When a defect pair of a germanium-for-aluminum substitution and a vacant aluminum site in AlN (charge -1, spin 1/2, about Cs symmetry, nucleus: Al with 4 N at 1.89 to 1.91 Å, 2.79 Å from the atom with the most spin) is calculated with HSE (remark: the isotropic part lacks core polarization), the isotropic component of the aluminum-27 hyperfine interaction is 2.73 MHz and the b(²⁷Al) = (A_∥ − A_iso)/2 is 0.37 MHz.

When the Mn-N pair (Mn on Mo's site and interstitial N) in Mo [Im-3m] (108-site supercell, 2.16 Å apart, sharing 4 host neighbours, N beside 5 Mo) is calculated with r²SCAN (remark: not checked against measurements; the functionals find different magnetic states; this functional magnetizes the host in some of these cells, perhaps spuriously; the interaction reaches far, so further shells and periodic images may matter), the binding energy E_b (positive values indicate an attractive interaction) is 0.194 eV.

When an O atom (of a hydroxyl; neighbours Ga at 1.89 Å (which has 4 O), Zn at 2.07 Å (4 O); H at 0.968 Å; 0.97 Å from the defect) at interstitial H (charge -1; as a hydroxyl; nearest metals Ga at 2.4 Å, Zn at 2.6 Å, Zn at 2.7 Å, Zn at 3.1 Å and Ga at 3.2 Å) in amorphous ternary oxide containing gallium and zinc in a mole ratio of 2 to 1 is calculated with r²SCAN (remark: such values missed their lab check; a learned potential made the glass; metals trap two of the electrons), the ¹⁷O quadrupole coupling C_Q (eQV_zz/h) is -6.94 MHz and the quadrupolar asymmetry is 0.74.

When the reaction O-AlMe2* + glycol → O-AlMe(OCH2CH2OH)* + CH4 (co-reactant's ligand exchange; following O-H* + AlMe3 → O-AlMe2* + CH4; the grafted Al is bonded to one O and one OH of the surface) on α-cristobalite SiO₂(101) with a single-silanol density of 4.9 nm⁻² (1.63 nm² cell) is calculated with r2SCAN+rVV10 (remark: not checked against measurements; includes a rearrangement of the surface), the E(pre-reaction complex) − E(surface) − E(gas-phase reactant) is -1.30 eV.

We ran PBEsol at r2SCAN's lattice on a defect pair of a tellurium-for-phosphorus substitution and interstitial hydrogen in GaP (charge 0, C3v symmetry, local vibrational mode: the highest of 2, mainly a stretch of Ga-H) (remark: the cell may be too small) and found that its harmonic mode frequency ω (64-site supercell, Brillouin zone sampled at one point) is 1548 cm⁻¹.

When the band of the antisymmetric C-H stretch of CH3 bonded to N (the highest in wavenumber of 3 such; 9 modes per cell) at the reacting site after the step Hf(NMe2)4 → Hf(NMe2)3* + NMe2* on Ru(0001), with a quarter layer of O in hcp hollows (2×2) (1.0 nm² cell) is calculated with r2SCAN+rVV10 (remark: the product may have lower forms), the average bond length for the stretching mode is 1.094 Å and the interatomic force constant along the bond axis, from the Cartesian Hessian is 29.4 eV/Å².

When an In atom (bonded to 5 O; 2.92 Å from the defect) at interstitial H (charge -1; as H on metal; nearest metals Zn at 1.6 Å, Zn at 1.7 Å, In at 2.9 Å, In at 2.9 Å and Zn at 3.0 Å) in amorphous oxide with a metal composition of In:Ga:Zn = 1:1:4 is calculated with r²SCAN (remark: such values missed their lab check, which had only other elements; a learned potential made the glass; usually not the lowest form at this charge), the ¹¹⁵In C_Q is -258 MHz and the quadrupolar asymmetry is 0.50.

When O_i in a-In-Ga-Zn-O (In:Ga:Zn = 3:1:1) (mean over sites) is calculated with DD-PBE0 (remark: a learned potential made the glass; not checked against measurements; it may sooner change its charge at most sites; a lower hop is often missed), the lowest single-hop barrier (charge -2, the spare oxide ion moves on) is 0.91 eV and the lowest single-hop barrier (charge 0, the O-O bond passes to another pair of O) is 1.45 eV.

When a rhodium-for-silicon substitution in beta-Si₃N₄ (charge -2, spin 3/2, about Cs symmetry, nucleus: N with 3 Si at 1.71 to 1.74 Å, 4.53 Å from the atom with the most spin) is calculated with PBEsol on HSE06 geometries, the ¹⁴N Fermi contact hyperfine constant is 1.40 MHz, the ¹⁴N anisotropic hyperfine constant b (A∥ = a + 2b) is 0.28 MHz, the C_Q(¹⁴N) is -2.16 MHz and the net spin within the atom's Voronoi cell is 0.017 electrons.

When the etch step XeF2(g) → F (on 1 Si) + XeF (on 1 Si) (XeF2 breaking its Xe-F bond) on adsorbate-free Si(111) 2×2 reconstruction with adatoms and rest atoms (1.54 nm² cell) is calculated with HSE06-D3(BJ)//r2SCAN+rVV10 (remark: not checked against measurements), the energy of the product relative to the separated reactants is -4.26 eV.

When an unsupported 6-cation-layer (010) slab cleaved from ferroelectric o-ZrO₂ (Pca21) (polar axis c, with 1 × (O replaced by 2 F) on each face per 27 Å² cell) is calculated with one-shot HSE06 on r2SCAN+rVV10 orbitals and geometries (remark: not checked against measurements; the bare film is only metastable), the substitution energy per O replaced with 2 F, relative to the clean slab, with HF as reactant and H₂O as by-product (negative if exothermic) is -2.426 eV and the change in ionization potential relative to the bare film (from the bulk VBM, averaged over both surfaces) is 1.21 eV.

When solid B3S3Br3 (SMILES BrB1SB(Br)SB(Br)S1) (molecular crystal, space group P21/c, 4 formula units per primitive cell) is calculated with rev-vdW-DF2, the B-Br bond length (avg.) is 1.931 Å, the B-S bond length (avg.) is 1.805 Å, the min. intermol. S-B dist. is 3.60 Å, the min. intermol. Br-B dist. is 3.63 Å and the min. intermol. Br-S dist. is 3.70 Å.

We ran PBEsol + non-self-consistent spin-orbit coupling on rescaled r2SCAN geometries on a freestanding 0.71-nm-thick (0001)-oriented thin film of WC [#187] (5 atomic layers, both faces W-terminated, with 6.8 F atoms/nm² adsorbed in an ordered layer on the top face, 300 K, current along [11-20]) (remark: not checked against measurements) and found that its Sharvin conductance per width G_Sh/W at a Fermi-level offset of -0.2 eV is 5.09 G₀/nm, its Sharvin conductance per width G_Sh/W at a Fermi-level offset of -0.1 eV is 5.24 G₀/nm, its Sharvin conductance per width G_Sh/W at a Fermi-level offset of +0.1 eV is 4.90 G₀/nm and its Sharvin conductance per width G_Sh/W at a Fermi-level offset of +0.2 eV is 4.94 G₀/nm.

When a Ga atom (bonded to 4 O; 3.43 Å from the defect) at an O vacancy with one H 3.3 Å away (charge -1; as H on metal; the missing O was bonded to 2 Ga and 1 Zn; the metals nearest to the vacant site are In at 1.5 Å, Ga at 1.8 Å, Zn at 2.1 Å, In at 3.2 Å and Ga at 3.3 Å) in amorphous In-Ga-Zn oxide (In:Ga:Zn = 1:2:1) is calculated with r²SCAN (remark: not checked against measurements; a learned potential made the glass; metals trap two of the electrons, and in HSE06 such forms are almost never as stable as charge +1; without the cell's charged background, about 0.2 eV higher per unit of positive charge; with the core hole its sign may differ), the initial-state Ga 1s core-level binding energy shift relative to the Ga average in the defect-free film is -0.25 eV and the initial-state contribution to the Ga 1s binding energy shift, referenced to the same atom with no defect present is -0.56 eV.

When C_O near the a-HfO₂/a-InGaZnO₄ interface (0.9 Å into the amorphous InGaZnO4 from interface 1) is calculated with TASK (remark: one site in one model; a metastable level in HSE06; the glass itself may hold the carrier; includes a wider rearrangement of the stack; the same calculation in HSE06 missed its lab check), the E_t − E_v (+3/+2), a-InGaZnO₄ is 1.94 eV.

We ran r2SCAN+rVV10 on the etch step CH2F2(g) → CH2F (on 1 Ni and 1 O) + F (on 1 Ni) (CH2F2 breaking its C-F bond) on bare NiO(100) (1.38 nm² cell) (remark: not checked against measurements; a lower path may exist; no Hubbard U) and found that its intrinsic activation energy (relative to the adsorbed reactant) is 2.21 eV, its TS energy relative to separated reactants is 1.71 eV, its reverse activation barrier, E_a,rev is 2.10 eV and its overall activation energy, taken as the largest climb from any state to a later one is 2.21 eV.

When the reaction HCl(g) → Cl(surface) + 1/2 H2(g) on ZrN(100) + 19.1 Cl/nm² (adsorbed on the bare surface) (0.84 nm² cell) is calculated with RPBE//r2SCAN+rVV10 (remark: not checked against measurements; a rebuilt layer, which a real surface needn't reach; its electronic state is in doubt; the slab may be too thin), the integral reaction energy at this coverage, averaged from zero coverage is -0.84 eV.

We ran DD-r2SCAN on Cu on Hf's site in HfSiO4 [I41/amd] (net spin 4 μB at charge +1 and 3 μB at charge 0) (remark: the same atoms are lower as another defect; the spin is unsure) and found that its trap level E_t − E_v (0/+) is 1.32 eV and its trap depth E_c − E_t (0/+) is 7.26 eV.

When an F atom (bonded to Hf of the surface) of intact adsorbed SF4 on surface-hydroxylated m-HfO₂(1̄11) (2.3 OH_t and 2.3 OH_br per nm²) (coverage 0.76 per nm²) is calculated with PBEsol ΔSCF on r2SCAN+rVV10 geometries (remark: not checked against measurements; partly dissociated, with a bond stretched by over 18%; at best metastable, as a reacted form is lower), the F 1s BE relative to that of F bound to S in SF₄ vapor (1.66 Å from the adjacent heavy atom) is -3.35 eV.

When Te on Se's site in cristobalite-like GeSe2 [I-42d] is calculated with HSE (remark: the host's gap may be too narrow), the trap level E_t − E_v (0/+) is 0.15 eV and the trap depth E_c − E_t (0/+) is 2.30 eV.

We ran HSE06 ΔSCF on r2SCAN+rVV10 geometries on an N atom (in C4H12N2Sn; bonded to 2 C and Sn) of the adsorbed product of the step O-H* + O-Sn(NMe2)3* → (O)2Sn(NMe2)2* + HNMe2 (earlier: Sn(NMe2)4 binds at O-H and loses NMe2 as HNMe2) on hydroxylated rutile-phase SnO₂(110) with 4.7 on-top OH and 4.7 bridging OH per square nanometre (coverage 0.78 per nm²) (remark: its lab check passed, but had no case like this; the product may have lower forms) and found that its N 1s BE (vs. E_vac of the adsorbate-free surface, one-point calibration to experiment) is 403.76 eV.

When C on O's site next to C on O's site in HfZrO4 [Pc] (polar orthorhombic phase, Hf and Zr in alternate (001) planes, charge -1, spin 1/2, on the O site with 2 Hf and 2 Zr at a mean 2.19 Å and the O site with 2 Hf and 2 Zr at a mean 2.19 Å, about C1 symmetry) is calculated with DD-PBE0 on HSE06 geometries (remark: this charge is never the stable one), the net unpaired spin on all carbon atoms combined is 0.60 electrons, the net unpaired spin on all hafnium atoms combined is 0.24 electrons, the net unpaired spin on all oxygen atoms combined is 0.14 electrons and the net unpaired spin on all zirconium atoms combined is 0.02 electrons.

When an excess Rh atom dissolved in OSG (SiCOH) with 1 methyl : 3 Si (charge +2, Fermi level at mid-gap, mean over cells' lowest sites) is calculated with DD-PBE0 on r2SCAN geometries (remark: not checked against measurements; the glass is a bond-switching model), the solution energy relative to a free Rh atom is 0.73 eV.

We ran DD-r2SCAN on a defect pair of a boron-for-gallium substitution and interstitial gallium in GaN (in its lowest form at each charge) (remark: not checked against measurements) and found that its Ω_rel at q = 0 is 15.5 Å3, its strain derivative of the formation energy in charge state 0 under tensile biaxial strain in the (001) plane is -291 meV/%, its strain sensitivity of the defect formation energy under [100] uniaxial tensile stress, signed minimum over orientations (q = 0) is -117 meV/% and its rate of change of the formation energy with uniaxial-stress tensile strain along [100], q = 0, highest value over orientations is -60 meV/%.